Task: estimate the DD-PBE0 on HSE06 geometries result for a substitutional Cd impurity at the Si site (Cd(Si)) in zinc-blende GeSi (an ordered alloy, charge -1, spin 1/2, about Cs symmetry, nucleus: Si with 4 Ge at 2.40 Å, 5.95 Å from the atom with the most spin, mean of 2 alike) (remark: sensitive to the k-mesh).
Answer: N↑ − N↓ in the atom's Voronoi cell 0.016 electrons

Q: What does r2SCAN on HSE06 geometries give for a defect pair of a substitutional P impurity at the Si site and a substitutional F impurity at the O site (P(Si)–F(O)) in zircon-type ZrSiO4 (charge +1, spin 1/2, about Cs symmetry, nucleus: Si with 4 O at 1.63 to 1.65 Å, 2.72 Å from the atom with the most spin) (remark: this charge is never the stable one)?
A: The N↑ − N↓ in the atom's Voronoi cell is 0.019 electrons.

Task: estimate the PBEsol on HSE06 geometries result for a defect pair of a substitutional Ga impurity at the Hf site and a substitutional F impurity at the O site (Ga(Hf)–F(O)) in HZO [#7] (polar orthorhombic phase, Hf and Zr in alternate (001) planes, charge -1, spin 1/2, on the O site with 2 Hf and 1 Zr at a mean 2.11 Å, about C1 symmetry, nucleus: Hf with 7 O at 2.04 to 2.26 Å, 3.5 Å from the atom with the most spin) (remark: this charge is never the stable one).
Answer: N↑ − N↓ in the atom's Voronoi cell 0.007 electrons

Task: estimate the hybrid DFT (HSE06) result for N on O's site next to P on Si's site in HfSiO4 [I41/amd] (charge -1, spin 1/2, about C1 symmetry, nucleus: Hf with 8 O at 2.17 to 2.30 Å, with the most spin) (remark: this charge is never the stable one).
Answer: N↑ − N↓ in the atom's Voronoi cell 0.660 electrons, net s-electron spin within the atom's projector augmented-wave sphere 0.002 electrons, atomic p spin population ρ_p (PAW sphere) 0.004 electrons and d-projected spin magnetization within the atom's PAW sphere 0.643 electrons